First-principles data

Task: estimate the DFT (r2SCAN) result for C substituting for As (site 1 of 2) in In4NAs2Sb (Pmm2) (12.5% C).
Answer: density of states within about 0.4 eV of the Fermi energy 0.138 states/eV per atom

Q: What does DFT-PBE give for a cobalt(001) slab (Fd-3m) (7.5 Å slab)?
A: The magnetic moment per atom is 1.74 μ_B/atom.

Task: estimate the SevenNet-l3i5 (machine-learned potential) result for Al4TaTi (Amm2).
Answer: formation enthalpy -0.39 eV/atom

Task: estimate the r²SCAN+D3(BJ)-ATM result for Nb_Mo in MoReS2Te2 (Imm2) (1/4 substitution) (remark: doubtful: it includes the strain energy of another functional's geometry).
Answer: ΔE_sub -0.51 eV

Task: estimate the DFT-PBEsol result for an Al3CuNi(11-20) slab (P3m1) (6.1 Å slab).
Answer: calculated E_gap 0.00 eV

Task: estimate the PET-OMat-S (machine-learned potential) result for a (110)-oriented surface of galena (lead sulfide) (10.6 Å slab).
Answer: surface energy σ 0.47 J m⁻²

Q: What does r²SCAN+D4 give for a gold(III) oxide(010) slab (Fdd2) (12.8 Å slab)?
A: The conduction band minimum below the vacuum level is 6.28 eV.

Q: What does WC give for a rutile hafnium oxide(001) slab (11.2 Å slab)?
A: The E_vac − E_VBM is 5.45 eV.

Task: estimate the HSE06@PBE result for CdMg8O10Zn (C2/m).
Answer: calculated E_gap 4.51 eV

Task: estimate the rVV10 result for ordered PtS1.5Te0.5 (P3m1).
Answer: density of states within about 0.4 eV of the Fermi energy 0.243 states/eV per atom

Q: What does DFT (r2SCAN) give for AlAs4Ga2In (Pm)?
A: The average volume per atom is 24.1 Å3/atom.

Task: estimate the DFT-PBE result for V_Te^0 in ordered ZnSe0.5Te0.5 (P-4m2) (pure-element reservoirs, 32-atom supercell) (remark: doubtful: it includes the strain energy of another functional's geometry).
Answer: formation enthalpy 2.28 eV